Calculated properties

Ni6Ga2B (Fm-3m)
functional: r2SCAN
Bader volume averaged over Ni sites: 11.1 Å3
Bader volume averaged over Ga sites: 11.8 Å3
Bader volume averaged over B sites: 6.3 Å3

YOF (Fddd)
functional: r2SCAN
Bader volume averaged over Y sites: 12.6 Å3
Bader volume averaged over O sites: 15.1 Å3
Bader volume averaged over F sites: 15.5 Å3

Ca<sub>11</sub>SnSb<sub>9</sub> (Iba2, no. 45)
functional: r²SCAN+rVV10
Bader volume averaged over Ca sites: 15.4 Å3
Bader volume averaged over Sn sites: 30.1 Å3
Bader volume averaged over Sb sites: 46.9 Å3

SrNi4P6 (C2/c)
functional: r2SCAN
Bader volume averaged over Sr sites: 16.4 Å3
Bader volume averaged over Ni sites: 12.2 Å3
Bader volume averaged over P sites: 16.2 Å3

Sr<sub>2</sub>Rh<sub>4</sub>Ge<sub>3</sub>Sb (P-4m2, no. 115)
functional: r2SCAN
Bader volume averaged over Sr sites: 17.6 Å3
Bader volume averaged over Rh sites: 21.2 Å3
Bader volume averaged over Ge sites: 17.9 Å3
Bader volume averaged over Sb sites: 21.4 Å3

LiTi<sub>2</sub>CoIr<sub>2</sub>Al<sub>2</sub> (P-4m2, no. 115)
functional: r2SCAN
Bader volume averaged over Li sites: 3.0 Å3
Bader volume averaged over Ti sites: 9.7 Å3
Bader volume averaged over Co sites: 14.1 Å3
Bader volume averaged over Ir sites: 29.9 Å3
Bader volume averaged over Al sites: 6.8 Å3

TiVSi2As2 (P4mm)
functional: r2SCAN
Bader volume averaged over Ti sites: 9.7 Å3
Bader volume averaged over V sites: 10.0 Å3
Bader volume averaged over Si sites: 15.4 Å3
Bader volume averaged over As sites: 19.6 Å3

Hf<sub>11</sub>Ga<sub>10</sub> (I4/mmm, no. 139)
functional: r2SCAN
Bader volume averaged over Hf sites: 16.1 Å3
Bader volume averaged over Ga sites: 21.2 Å3

Sc<sub>8</sub>GeSe<sub>4</sub>S<sub>3</sub> (R-3m, no. 166)
functional: r2SCAN
Bader volume averaged over Sc sites: 11.2 Å3
Bader volume averaged over Ge sites: 29.0 Å3
Bader volume averaged over Se sites: 29.1 Å3
Bader volume averaged over S sites: 25.4 Å3

C<sub>12</sub>H<sub>16</sub>BrFN<sub>2</sub>Pd (P-1, no. 2)
functional: r²SCAN+rVV10
Bader volume averaged over N sites: 14.6 Å3
Bader volume averaged over H sites: 6.4 Å3
Bader volume averaged over Pd sites: 22.1 Å3
Bader volume averaged over C sites: 10.0 Å3
Bader volume averaged over Br sites: 38.7 Å3
Bader volume averaged over F sites: 16.7 Å3

TlBaSBr (R3m, no. 160)
functional: r²SCAN+rVV10
Bader volume averaged over Tl sites: 35.8 Å3
Bader volume averaged over Ba sites: 27.3 Å3
Bader volume averaged over S sites: 34.3 Å3
Bader volume averaged over Br sites: 42.0 Å3

BaNbO<sub>2</sub>(AsO<sub>4</sub>) (P2<sub>1</sub>/c, no. 14)
functional: r2SCAN
Bader volume averaged over Ba sites: 25.3 Å3
Bader volume averaged over Nb sites: 9.5 Å3
Bader volume averaged over As sites: 7.6 Å3
Bader volume averaged over O sites: 16.4 Å3

Al<sub>2</sub>GeTe<sub>4</sub> (I-4, no. 82)
functional: r²SCAN+rVV10
Bader volume averaged over Al sites: 8.7 Å3
Bader volume averaged over Ge sites: 25.6 Å3
Bader volume averaged over Te sites: 47.4 Å3

C4H5N5O4 (Pc)
functional: r²SCAN+rVV10
Bader volume averaged over C sites: 7.9 Å3
Bader volume averaged over H sites: 4.5 Å3
Bader volume averaged over O sites: 15.1 Å3
Bader volume averaged over N sites: 10.6 Å3

Pd<sub>13</sub>Sb<sub>2</sub> (P-1, no. 2)
functional: r2SCAN
Bader volume averaged over Pd sites: 15.4 Å3
Bader volume averaged over Sb sites: 16.4 Å3

KCeGeSe4 (P21)
functional: r²SCAN+rVV10
Bader volume averaged over K sites: 22.2 Å3
Bader volume averaged over Ce sites: 21.3 Å3
Bader volume averaged over Ge sites: 14.7 Å3
Bader volume averaged over Se sites: 36.4 Å3

CsPa<sub>2</sub>Br<sub>8</sub> (P-1, no. 2)
functional: r²SCAN+rVV10
Bader volume averaged over Cs sites: 39.6 Å3
Bader volume averaged over Pa sites: 22.1 Å3
Bader volume averaged over Br sites: 39.7 Å3

BiFe<sub>2</sub>I<sub>8</sub> (Cm, no. 8)
functional: r²SCAN+U+rVV10
Bader volume averaged over Bi sites: 24.8 Å3
Bader volume averaged over Fe sites: 15.0 Å3
Bader volume averaged over I sites: 48.6 Å3

InGaBi (P2<sub>1</sub>/m, no. 11)
functional: r²SCAN+rVV10
Bader volume averaged over In sites: 25.4 Å3
Bader volume averaged over Ga sites: 20.4 Å3
Bader volume averaged over Bi sites: 31.0 Å3

Sc<sub>4</sub>NiRh<sub>2</sub> (R-3m, no. 166)
functional: r2SCAN
Bader volume averaged over Sc sites: 11.8 Å3
Bader volume averaged over Ni sites: 18.8 Å3
Bader volume averaged over Rh sites: 31.1 Å3

PbSc<sub>2</sub>(SeO<sub>3</sub>)<sub>4</sub> (P1, no. 1)
functional: r2SCAN
Bader volume averaged over Pb sites: 23.9 Å3
Bader volume averaged over Sc sites: 8.4 Å3
Bader volume averaged over Se sites: 15.8 Å3
Bader volume averaged over O sites: 15.7 Å3

Sc<sub>2</sub>Mg<sub>2</sub>Ag<sub>2</sub>CdTl (P-4m2, no. 115)
functional: r2SCAN
Bader volume averaged over Sc sites: 12.5 Å3
Bader volume averaged over Mg sites: 6.6 Å3
Bader volume averaged over Ag sites: 29.2 Å3
Bader volume averaged over Cd sites: 31.0 Å3
Bader volume averaged over Tl sites: 33.8 Å3

V<sub>2</sub>Rh<sub>3</sub>Ir<sub>3</sub> (Pmmm, no. 47)
functional: r2SCAN
Bader volume averaged over V sites: 8.7 Å3
Bader volume averaged over Rh sites: 14.2 Å3
Bader volume averaged over Ir sites: 16.3 Å3

Ti3Rh2Cu (Cmmm)
functional: r2SCAN
Bader volume averaged over Ti sites: 10.0 Å3
Bader volume averaged over Rh sites: 20.7 Å3
Bader volume averaged over Cu sites: 16.2 Å3